Simulation summary

monoclinic Cs2RbI3Br6 (C2/m) by DFT-HSE06 (remark: doubtful) → reciprocal of the direction-averaged inverse hole effective mass 1.559 m_e
V7Co6, (10-11)-oriented film, around 8 Å in thickness by DFT-r2SCAN (remark: doubtful: the cells may be in different spin or electronic states, so their differences needn't come from the stated change) → electron work function 4.45 eV
ScBiSe3 (R3m) by MACE-MPA-0+D3(BJ) (machine-learned potential) → isotropic shear modulus μ (Hill approximation) 20.92 GPa, polycrystalline Young's modulus (Hill) 53.70 GPa, C11 81.52 GPa, C12 27.44 GPa, C13 23.77 GPa, C33 62.53 GPa
cubic AuBiAs (P2_13), (001) surface plane, 13.1 Å thick by r²SCAN+rVV10 → surface energy γ 0.63 J/m²
tetragonal CuMn2Se4 (I4_1/amd), platinum-on-manganese substitution, sublattice concentration 1/8 by DFT-r2SCAN → unit-cell edge length a 7.395 Å, unit cell dimension c 10.47 Å, average bond length at the dopant site (6 nearest neighbors) 2.529 Å, per-atom volume change ΔV/V_0 0.166 %
tetragonal SrFeCoSi2 (I-4m2) by PET-OMat-S (machine-learned potential) (remark: without LO-TO splitting) → highest optical phonon frequency at Γ 405 1/cm
Ta3S4 (P63/m), (0001) surface, 6.6 Å film by DFT-r2SCAN → density of states within about 0.2 eV of the Fermi energy 0.332 states/eV per atom
monoclinic HfZr7Pt2Cu2 (Cm) by DFT-r2SCAN → calculated VBM–CBM gap 0.00 eV
tetragonal ZrPbO4 (I4_1/a), (110) surface plane, 5.5 Å thick by r²SCAN+rVV10 → surface energy γ 1.60 J/m²
trigonal Co6Pd (P-3m1) by DFT-PBEsol → unit-cell edge length a 2.523 Å, unit cell dimension c 28.23 Å
alpha-Sn (Fd-3m) by rSCAN → density of states within about 0.4 eV of the Fermi energy 0.059 states/eV per atom
tetragonal RbAgI2 (I-4m2), (100) surface plane, 6.7 Å thick by DFT-HSE06 (remark: doubtful: the cell's symmetry or starting geometry may have kept it from a lower structure) → calculated minimum direct energy gap 2.878 eV